DFT results

cleavage of AlBrI₃* into AlI₃* + Br* on a D0₂₃ ZrAl₃(110) slab terminated by Al by r²SCAN+rVV10//rev-vdW-DF2 (remark: this method puts whole depositions too far uphill) → reaction energy (each species adsorbed separately) -1.20 eV
Rh(CO)/RhSi(011) (MnP-type, b < a < c setting, Si-terminated) with 15.2 Si/nm² preadsorbed, lateral cell area: 1.58 nm² by rev-vdW-DF2 → shortest bond from adsorbate Rh to surface Si 2.33 Å, Rh-C bond length within the adsorbate 1.93 Å, C-O bond length within the adsorbate 1.15 Å
aluminium nitride, lithium–scandium complex (Li(Al)–Sc(Al)), charge +1, spin 3/2, about Cs symmetry, nucleus: Al with 4 N at 1.87 to 1.89 Å, 3.81 Å from the atom with the most spin, mean of 2 alike by PBEsol on HSE06 geometries → quadrupole coupling eQVzz/h of ²⁷Al 2.86 MHz, net spin on the atom (in its Voronoi cell) 0.001 electrons
CH₂NH₂ adspecies on the Si termination of Mo₅Si₃(110) by rev-vdW-DF2 → shortest bond from adsorbate C to surface Mo 2.22 Å, shortest bond from adsorbate N to surface Mo 2.22 Å, C-H bond length within the adsorbate 1.10 Å, C-N bond length within the adsorbate 1.48 Å, N-H bond length within the adsorbate 1.02 Å
nitrided SiO2 on the polar faces of 4H-SiC, N atom (bonded to 4 Si at 1.80 to 1.92 Å; 4.2 Å from the defect's centre; 1.0 Å into the amorphous SiO2 from the interface at the Si face (0001) of 4H-SiC) at an O vacancy (charge +2; 3.9 Å into the amorphous SiO2 from the interface at the Si face (0001) of 4H-SiC) in a stack by r²SCAN ΔSCF on HSE06 geometries (remark: atoms' shifts narrowly missed their lab check; one small model of the interface; not converged with the cell's size) → core-level N 1s binding energy (from the valence band maximum of 4H-SiC, calibrated to one measured line) 398.75 eV
melt-quenched amorphous InGaZnO₄ (quench rate 270 K/ps), In atom (neighbours O at 2.11, 2.16, 2.21 and 2.23 Å; nearest metal Zn at 2.86 Å; 3.44 Å from the defect) with the most spin in its sphere at an O vacancy holding one H (charge 0; as H on metal; the missing O was bonded to 1 In and 2 Ga; nearest metals Ga at 1.7 Å, Ga at 1.7 Å, Zn at 2.9 Å, In at 3.4 Å and Zn at 3.5 Å) by LAK on r²SCAN geometries (remark: a learned potential made the glass; this form is never the stable one in HSE06) → net s spin on the atom (in its PAW sphere) 0.129 electrons, net p spin on the atom (in its PAW sphere) 0.078 electrons, net d spin on the atom (in its PAW sphere) 0.006 electrons
A-type lanthanum sesquioxide, zirconium–vacancy complex (Zr(La)–V(O)), charge -2, spin 3/2, on the O site with 4 La at a mean 2.39 Å, about C3v symmetry, nucleus: O with 5 La at 2.44 to 2.80 Å, 5.24 Å from the atom with the most spin, mean of 3 alike by PBEsol on HSE06 geometries → isotropic ¹⁷O hyperfine coupling a 0.51 MHz, axial ¹⁷O hyperfine coupling b (A∥ = a + 2b) 0.08 MHz, quadrupole coupling eQVzz/h of ¹⁷O 0.72 MHz, net spin on the atom (in its Voronoi cell) -0.001 electrons
CuAl2 (I4/mcm), Ru-N pair (Ru on Cu's site and interstitial N), θ phase structure, 96-site supercell, 5.71 Å apart, sharing no host neighbours, N beside 4 Al by PBEsol on rescaled r²SCAN geometries (remark: not checked against measurements; may not be converged with the k-mesh) → binding energy (positive if they attract) 0.005 eV
amorphous In-Ga oxide (In:Ga = 3:1), Ga atom (bonded to 4 O; 3.91 Å from the defect) at an O vacancy holding one H (charge +1; as H on metal; the missing O was bonded to 3 In; nearest metals In at 2.2 Å, In at 2.5 Å, In at 2.6 Å, In at 2.8 Å and Ga at 3.0 Å) by DFT (r2SCAN) (remark: not checked against measurements; a learned potential made the glass; without the cell's charged background, about 0.2 eV higher per unit of positive charge; with the core hole its sign may differ) → initial-state Ga 1s binding-energy shift (relative to its element's mean in the defect-free film) -0.01 eV, initial-state Ga 1s binding-energy shift (relative to the same atom without the defect) 0.03 eV
clean (100) surface of TiN, surface Ti atom (bonded to 5 N, and to S of the adsorbate; level with the adsorbate-free surface's top heavy atom) beside intact adsorbed COS, coverage 0.86 × 10¹⁴ cm⁻² by RPBE ΔSCF on r²SCAN+rVV10 geometries (remark: its lab check passed, but had no case like this) → core-level Ti 2p3/2 binding-energy shift (relative to the substrate's own line) 0.08 eV
Ga₂O₃ in the amorphous phase, O atom (bonded to 3 Ga; 2.69 Å from the defect) at an O vacancy (charge +2; the missing O was bonded to 4 Ga; nearest metals Ga at 2.1 Å, Ga at 2.2 Å, Ga at 2.3 Å, Ga at 2.5 Å and Ga at 3.4 Å) by HSE06 on r²SCAN geometries (remark: such values missed their lab check; a learned potential made the glass) → quadrupole coupling C_Q of ¹⁷O 4.91 MHz
MFM capacitor at V = 0 (film: Pca21 Hf₀.₅Zr₀.₅O₂ (001), both electrodes: TiN (111) with Ti termination), 8 cation planes thick, ordered alloy, rock-salt TiN strained to fit the film, abrupt single-domain model, polarization counted from cubic fluorite, with 1/2 O added and 1/2 H added for each outermost cation at its top interface, polarized away from the top interface by r²SCAN+rVV10 (remark: not checked against measurements; the film became distorted at an interface; the reference film became distorted at an interface; includes any change in the interface's reconstruction) → energy change from the stoichiometric interface (relative to O2 and H2 at 0 K, uncorrected) -6.00 eV per OH added